Computed values

formula & symmetry & system & method & remark & result \\
\hline
BaMnTeO$_{6}$ & P312 & - & Boltzmann equation in r²SCAN & without scattering by spins & ratio of largest to smallest principal lattice thermal conductivity at 300 K from the phonon Boltzmann equation at the r²SCAN level 2.02; lowest directional κ$_{L}$ at 300 K (r2SCAN, phonon BTE) 4.84 W/m·K; r2SCAN direction-averaged lattice thermal conductivity κ$_{L}$ at 300 K 8.14 W/m·K \\
La$_{3}$Cu$_{2}$Ge$_{4}$ & P$\bar{6}$2m & - & DFT (r2SCAN) & - & principal plasma energy ratio ħω_p,mid/ħω_p,max 1; flat-surface solar absorptance 50 %; T$_{vis}$ (daylight, 10 nm thick film) 29 %; LSPR quality factor −ε′/ε″ (λ = 633 nm) 0.00; reflectivity at 633 nm 46 %; reflectance contrast between polarisations at 633 nm 13 points \\
grattarolaite (Fe3O3(PO4)) & R3m & temperature: 300, mass of: O, mass: 4.0 & Boltzmann equation in the hybrid HSE06, with O's mass set to 4 & without scattering by spins & lattice thermal conductivity along the b axis at 300 K from the Boltzmann transport equation in HSE06 with the atomic mass of one element changed 9.79 W/m·K; lattice thermal conductivity along the c axis at 300 K (BTE, HSE06) with the atomic mass of one element altered 9.51 W/m·K \\
Ca$_{3}$ScSi$_{8}$ & P$\bar{4}$m2 & - & DFT (r2SCAN) & - & volumetric mass density 2.73 g/cm³; decomposition energy ΔE$_{d}$ (compound minus competing phases) 87 meV/atom; cohesive energy 4.35 eV atom⁻¹; total DOS at the Fermi energy 0.29 per eV per atom \\